At the DFT-r2SCAN level, a phosphorus atom occupying a lanthanum lattice site in bixbyite lanthanum(III) oxide (site 8a, first coordination shell 6 × O, average site–O distance 2.45 Å) shows a Bader charge of the P atom in charge state +2 of 3.85 e and a Bader charge of the P atom in charge state 0 of 2.28 e.